Simulation summary

Ge [#227], undissociated screw dislocation with interstitial C at its core,, Burgers vector 1/2⟨110⟩, line along ⟨110⟩, core structure: glide set, reconstructed with a double period, one defect per 16.1 Å of line
functional: HSE06 on r²SCAN geometries
remark: not checked against measurements; an electronic state is unsure
thermodynamically stable defect charge state at the core, E_F at 48% of the band gap above the VBM: 0.00 e
most stable charge state in the bulk with the Fermi level 48% of the way up the gap: 0.00 e
+1/0 charge-state transition energy in the bulk crystal, away from the dislocation, referenced to the bulk valence band edge: 0.32 eV
0/-1 charge-state transition energy in the bulk crystal, away from the dislocation, referenced to the bulk valence band edge: 0.70 eV

GaAs [#216], substitutional Cr on the Ga site at the As core of the Lomer edge dislocation, Burgers vector 1/2⟨110⟩, line along ⟨110⟩, glide plane (001), core structure: 5/7 ring, one defect per 16.0 Å of line
functional: HSE06 on r²SCAN geometries
remark: not checked against measurements; the crystal between the cell's cores is strongly sheared
thermodynamically stable defect charge state at the core, E_F at 47% of the band gap above the VBM: -1 e
most stable charge state in the bulk with the Fermi level 47% of the way up the gap: -1 e
+1/0 charge-state transition energy in the bulk crystal, away from the dislocation, referenced to the bulk valence band edge: 0.09 eV
0/-1 charge-state transition energy in the bulk crystal, away from the dislocation, referenced to the bulk valence band edge: 0.62 eV

Si [Fd-3m], N on Si's site at the perfect 60° dislocation, Burgers vector 1/2⟨110⟩, line along ⟨110⟩, glide plane (111), core structure: glide set, with a 5/7 ring and its core atoms paired along the line, one defect per 15.4 Å of line
functional: HSE06 on r²SCAN geometries
remark: not checked against measurements
equilibrium charge state q at the dislocation core for E_F = E_VBM + E_g/2: 0.00 e
ground-state charge of the defect in bulk material away from the dislocation, E_F at the middle of the band gap: 0.00 e
charge transition level ε(+1/0) at the dislocation core, relative to the bulk VBM: 0.29 eV
+1/0 charge-state transition energy in the bulk crystal, away from the dislocation, referenced to the bulk valence band edge: 0.45 eV
0/-1 charge-state transition energy in the bulk crystal, away from the dislocation, referenced to the bulk valence band edge: 0.94 eV

GaP [F-43m], interstitial Ni at the Ga core of the 90° Shockley partial, Burgers vector 1/6⟨112⟩, line along ⟨110⟩, glide plane (111), core structure: glide set, with the double-period reconstruction, one defect per 15.4 Å of line
functional: HSE06 on r²SCAN geometries
remark: not checked against measurements
equilibrium charge state q at the dislocation core for E_F = E_VBM + E_g/2: 1 e
ground-state charge of the defect in bulk material away from the dislocation, E_F at the middle of the band gap: 0.00 e
+1/0 charge-state transition energy in the bulk crystal, away from the dislocation, referenced to the bulk valence band edge: 0.70 eV